Calculated properties

- Sc<sub>2</sub>Rh<sub>5</sub>B<sub>2</sub>Si in P4/mbm, Bi-on-Si substitution (BiSi), sublattice concentration 1/4: vdW-DF2 (remark: doubtful: it includes the strain energy of another functional's geometry) ΔE<sub>sub</sub> 2.21 eV
- SnSi4 in Cm, B substituting for Si (site 2 of 5), 1 in 24: HSE computed largest energy gap near the Fermi level 0.305 eV, computed HOMO-LUMO gap 0.000 eV
- strontium zinc bismuth antimonide SrZnBiSb in I4/mmm, (100) face, 4.5 Å slab: SG4 computed smallest direct gap 0.342 eV
- MgMnVP2O8F2 in P-1, neutral V interstitial, 30-atom cell: r²SCAN+rVV10 net spin magnetisation per cell 17 μB, largest atomic spin magnetic moment 4.330 μB
- wurtzite-stannite Cu2ZnGeS4 in Pmn21, V substituting for Cu, 1 in 8: r²SCAN computed largest energy gap near the Fermi level 0.325 eV, computed HOMO-LUMO gap 0.000 eV; vs observed: undoped Cu2ZnGeS4 (orthorhombic, Pmn21): band gap 2.0 eV
- ordered Ga<sub>0.2</sub>Al<sub>0.8</sub>As<sub>0.8</sub>Sb<sub>0.2</sub> in I-4m2: SCAN+rVV10 (remark: doubtful: it includes the strain energy of another functional's geometry) heat of formation -0.43 eV per atom
- Li8Pb3 in C2/m: r²SCAN density of states within about 0.4 eV of the Fermi energy 0.216 states/eV per atom
- BiSbSSe2 in Pm: r²SCAN+D3(BJ) crystallographic density D<sub>x</sub> 6.380 g/cm3, average distance from each atom to its closest neighbor 2.781 Å, a 7.008 Å, unit-cell edge length b 4.039 Å, length of lattice vector c 9.857 Å, conventional unit cell angle β 103.7 °